Simulation summary

Q: What does r2SCAN meta-GGA give for LiRh4Al3 in No. 229?
A: The E_form is -0.98 eV per atom.

Task: estimate the r²SCANh result for Lu16O16TeSe7 in No. 12.
Answer: E_form -3.34 eV per atom

Task: estimate the HSE06 hybrid DFT result for Bi3InTa4O16 in No. 1.
Answer: E_form -2.27 eV per atom

Task: estimate the r2SCAN meta-GGA result for Fe4Co8Ga3Si in No. 166.
Answer: E_form -0.30 eV per atom

Q: What does r2SCAN meta-GGA give for La4Si3 in I-43d?
A: The E_form is -0.76 eV per atom.

Q: What does r²SCAN+rVV10 give for Ag2ZnSiTe2Se2 in No. 5?
A: The E_form is -0.28 eV per atom.

Q: What does r²SCAN+rVV10 give for Cu2CdGeTe2S2 in No. 42?
A: The E_form is -0.31 eV per atom.

Q: What does r²SCAN+rVV10 give for KZnAs in No. 194?
A: The E_form is -0.59 eV per atom.